Simulation summary

Calculations on Mn(i) diffusion in molybdenum monophosphide in P-6m2, No. 187 with PBEsol on r²SCAN geometries yield a transition-state manganese magnetic moment of 1.29 μ_B.

With ωB97M-V//r²SCAN+rVV10, we obtain for the reaction Si* + F* + HBr(g) → SiBr* + HF(g) at a top Si atom (originally bonded to 3 N and 1 F) on β-phase Si3N4(0001) with surface densities of 6.0 nm⁻² for fluorine and 6.0 nm⁻² for NH (1.50 nm² cell) (remark: not checked against measurements) an energy change on ligand uptake of 0.68 eV.

With HISS, we obtain for the carbon–fluorine complex (C(Si)–F(C)) in 4H-carborundum (on the hexagonal site of Si and the quasi-cubic site of C, and after taking an electron on the hexagonal site of C and the hexagonal site of Si, net spin 1 μB at charge -2 and 0 μB at charge -3, in a metastable form at charge -3) (remark: one charge is never the lowest (negative U); such values missed their lab check) a 0 K emission peak width (FWHM) for capture of a VBM hole by the -3 charge state of 0.39 eV.

Calculations on [LaBr(H2O)7]²⁺ in aqueous solution (square antiprismatic, singlet) with ωB97M-V/SMD//B3LYP-D4 with no outer waters yield a Wiberg bond index (WBI) between La and Br of 0.51, a smallest WBI between La and a coordinated water molecule of 0.25 and a maximum La–OH₂ Wiberg bond index of 0.27.

With rev-vdW-DF2, we obtain for Rh(CH2CHCH2)3 adsorbed on Rh(111) precovered with 3.8 NH per nm² (1.57 nm² cell) a r(C–H) within the adsorbate of 1.27 angstrom.

Calculations on the reaction Hf(MeCp)(NH)* → Hf(NH)* + (MeCp)* on Hf/N-terminated HfN(100) with harmonic transition-state theory on RPBE//rev-vdW-DF2 (remark: close to its periodic image, so may depend on the cell's size) yield a log₁₀ of the forward rate constant kf (s⁻¹) at 200 °C of -11.5, a log₁₀ of the forward rate constant kf (s⁻¹) at 300 °C of -7.4, a log₁₀ of the forward rate constant kf (s⁻¹) at 400 °C of -4.6 and a 300 °C reverse rate constant per site at unit coverages, log10(k/s⁻¹) of 3.3.

Calculations on an ordered monolayer of the phosphonic acid C4H11O3P (R-PO(OH)2 → RPO3H* + H*, R = butyl, H* on a surface anion) on unfunctionalized MgO(100) (3.79 molecules per nm², 1 per cell) with optB88-vdW on rev-vdW-DF2 geometries (remark: not checked against measurements) yield a ΔE_rxn per molecule (vs uncoated surface + gas, negative if favourable) of -2.71 eV.

Calculations on Sb migration by the vacancy mechanism in TiN in Fm-3m (on N's site, paired with a vacancy of N) with optB86b-vdW on r²SCAN geometries (remark: the same calculation in r2SCAN missed its lab check) yield a diffusion activation energy at constant vacancy concentration of 2.82 eV.